Cu₅Al₃ [P2/m]; DFT-PBE; ⟨d⟩ from the Al site to its 12 NNs 2.645 Å
Bi₄Mn₂AlCa [Pmm2]; DFT-PBEsol (remark: doubtful: the result may have an error that comes from the set-up or the analysis); ⟨d⟩ from the Al site to its 12 NNs 3.209 Å
SnHgAl₂ [Cm]; DFT-PBEsol; ⟨d⟩ from the Al site to its 12 NNs 3.016 Å